SnFBr in P21/m, sheet, 1 layer by TPSS -> conduction band minimum below the vacuum level 2.8 eV
SrNi2P2 in I4/mmm, No. 139, (100) slab, 3.9 Å thick film by r2SCAN -> conduction band minimum below the vacuum level 4.6 eV
NaLiTe in Pnma, No. 62, (010) slab, 11.4 Å thick film by HSE06 -> conduction band minimum below the vacuum level 2.3 eV
Ba4SbTe2Cl in I4/mmm, No. 139, (100) slab, 6.9 Å thick film by r2SCAN -> conduction band minimum below the vacuum level 2.2 eV
gallium arsenide in P42/mnm, No. 136, (100) slab, 13.8 Å thick film by HSEsol -> conduction band minimum below the vacuum level 3.9 eV; vs measured: GaAs (F-43m): electron affinity = 4 eV (single crystal, (100) face, photoemission yield spectroscopy)
K3LaBr6 in R-3, No. 148, (11-20) slab, 12.4 Å thick film by r2SCAN -> conduction band minimum below the vacuum level 2.9 eV
Ag2TeS in Cmc21, No. 36, (100) slab, 8.9 Å thick film by r2SCAN+rVV10 -> conduction band minimum below the vacuum level 4.0 eV
Ra2CaSeO6 in Fm-3m, No. 225, (110) slab, 11.7 Å thick film by r2SCAN -> conduction band minimum below the vacuum level 2.9 eV